Simulation summary

Q: What does HSE06 on r²SCAN geometries give for a Ga atom (bonded to 5 O; 3.95 Å from the defect) at an O vacancy (charge +2; the missing O was bonded to 3 In and 1 Zn; nearest metals In at 2.2 Å, In at 2.4 Å, Zn at 2.5 Å, In at 2.5 Å and Zn at 3.1 Å) in InGaZnO4 with an amorphous structure (remark: such values missed their lab check; a learned potential made the glass)?
A: The ⁷¹Ga C_Q is -16.3 MHz.